monoclinic Ag3Au2PdSn2 [Pm], ε_biax = +0.5% in the (010) plane
functional: GGA-PBE
longest Ag bond length in the first coordination shell: 3.089 Å
strain perpendicular to the (010) plane: -0.594 %